Calculated properties

Ca2PtAu (Amm2, no. 38) was studied in BEEF-vdW, where its calculated bandgap energy equals 0.0 eV.
ZrTaRh2 (P4/mmm, no. 123) was studied in rev-vdW-DF2, where its average DOS within approximately ±0.2 eV of the Fermi level equals 0.829 states/eV per atom and its mean Fermi speed equals 3.355 10⁵ m/s.
WC-type MoP was studied in DFT (LDA), where its E_form equals -0.8 eV/atom.
ordered Sn0.5Ge1.5C (Cm, no. 8) was studied in DFT-PBEsol, where its average volume per atom equals 16 Å³ per atom.